First-principles data

We ran r2SCAN+U on MnMo2O6 in P42/mnm and found that its magnetic moment is 0.78 Bohr magnetons per atom.

We ran DFT (PBE) on ScGa2 in Imma and found that its magnetic moment is 0.00 Bohr magnetons per atom.

We ran DFT (r2SCAN) on Cl6PoRb2 in P4_2/m and found that its magnetic moment is 0.00 Bohr magnetons per atom.

We ran DFT (r2SCAN) on YFe7Al5 in Imm2 and found that its magnetic moment is 1.17 Bohr magnetons per atom.